ωB97M-V/SMD//B3LYP-D4 with no outer waters run on [Pb(NH3)5]2+ in water, roughly square pyramidal, singlet finished: highest occupied molecular orbital (HOMO) energy = -9.327 eV, ε_LUMO (orbital may be diffuse) = 0.597 eV, solvation free energy (continuum model) = -787.0 kJ/mol, total dipole moment (COM origin) = 6.44 D
ωB97M-V/SMD//B3LYP-D4 with no outer waters run on AsO2(HO2)2⁻ (aq), distorted tetrahedral, singlet, ligand bound by 2 O, protonated at O ×2; ligand, in any protonation state: peroxide finished: highest occupied molecular orbital (HOMO) energy = -10.411 eV, ε_LUMO (orbital may be diffuse) = 0.789 eV, solvation free energy (continuum model) = -323.5 kJ/mol, total dipole moment (COM origin) = 8.22 D
ωB97M-V/SMD//B3LYP-D4 with no outer waters run on [In(H3SiO4)(H2O)5]2+ in water, octahedral, singlet, ligand bound by 1 O, protonated at O ×3; ligand, in any protonation state: silicate finished: highest occupied molecular orbital (HOMO) energy = -11.483 eV, ε_LUMO (orbital may be diffuse) = -0.069 eV, solvation free energy (continuum model) = -957.1 kJ/mol, total dipole moment (COM origin) = 15.84 D
ωB97M-V/SMD//B3LYP-D4 with no outer waters run on aqueous [Zn(NH3)3(OH)]⁺, tetrahedral, singlet finished: highest occupied molecular orbital (HOMO) energy = -10.095 eV, ε_LUMO (orbital may be diffuse) = 0.707 eV, solvation free energy (continuum model) = -328.8 kJ/mol, total dipole moment (COM origin) = 10.76 D
ωB97M-V/SMD//B3LYP-D4 with no outer waters run on WO3(H2SiO4)²⁻ (aq), distorted trigonal bipyramidal, singlet, ligand bound by 2 O, protonated at O ×2; ligand, in any protonation state: silicate finished: highest occupied molecular orbital (HOMO) energy = -9.712 eV, ε_LUMO (orbital may be diffuse) = 0.747 eV, solvation free energy (continuum model) = -924.8 kJ/mol, total dipole moment (COM origin) = 9.30 D
ωB97M-V/SMD//B3LYP-D4 with no outer waters run on [TiO(NO3)(OH)(H2O)3] (solvent: water), distorted octahedral, singlet, ligand bound by 1 O; ligand, in any protonation state: nitrate finished: highest occupied molecular orbital (HOMO) energy = -10.656 eV, ε_LUMO (orbital may be diffuse) = 0.562 eV, solvation free energy (continuum model) = -166.2 kJ/mol, μ = 12.03 D
ωB97M-V/SMD//B3LYP-D4 with no outer waters run on [Cu(HSO4)(H2O)5]+ in water, octahedral, doublet, ligand bound by 1 sulfuryl O, protonated at sulfuryl O; ligand, in any protonation state: sulfate finished: highest occupied molecular orbital (HOMO) energy = -10.893 eV, ε_LUMO (orbital may be diffuse) = -1.127 eV, solvation free energy (continuum model) = -478.4 kJ/mol, total dipole moment (COM origin) = 25.00 D
ωB97M-V/SMD//B3LYP-D4 with no outer waters run on C6H5O3⁻ in aqueous solution, singlet; ligand, in any protonation state: maltolate finished: highest occupied molecular orbital (HOMO) energy = -7.377 eV, ε_LUMO (orbital may be diffuse) = 1.090 eV, solvation free energy (continuum model) = -294.1 kJ/mol, total dipole moment (COM origin) = 13.27 D
ωB97M-V/SMD//B3LYP-D4 with no outer waters run on [Ag(C2H7NO)(H2O)]+ in water, distorted T-shaped, singlet, ligand bound by 1 alcohol OH and 1 amine N, protonated at coordinated alcohol O; ligand, in any protonation state: ethanolamine finished: highest occupied molecular orbital (HOMO) energy = -9.568 eV, ε_LUMO (orbital may be diffuse) = 0.450 eV, solvation free energy (continuum model) = -253.5 kJ/mol, total dipole moment (COM origin) = 1.20 D
ωB97M-V/SMD//B3LYP-D4 with no outer waters run on CoF5(H2O)²⁻ (aq), octahedral, singlet (remark: a species may have a lower form) finished: highest occupied molecular orbital (HOMO) energy = -10.483 eV, ε_LUMO (orbital may be diffuse) = 0.830 eV, solvation free energy (continuum model) = -965.7 kJ/mol, total dipole moment (COM origin) = 8.76 D
ωB97M-V/SMD//B3LYP-D4 with no outer waters run on SiO(C2H5O2)(OH)2⁻ (aq), tetrahedral, singlet, ligand bound by 1 alcohol O, protonated at alcohol O; ligand, in any protonation state: ethylene glycol finished: highest occupied molecular orbital (HOMO) energy = -9.417 eV, ε_LUMO (orbital may be diffuse) = 0.852 eV, solvation free energy (continuum model) = -296.5 kJ/mol, total dipole moment (COM origin) = 8.10 D
ωB97M-V/SMD//B3LYP-D4 with no outer waters run on [Ta(C2H3O2)2(OH)3] (solvent: water), distorted pentagonal bipyramidal, singlet, ligand bound by 4 carboxyl O; ligand, in any protonation state: acetate finished: highest occupied molecular orbital (HOMO) energy = -11.256 eV, ε_LUMO (orbital may be diffuse) = 0.699 eV, solvation free energy (continuum model) = -76.2 kJ/mol, μ = 5.01 D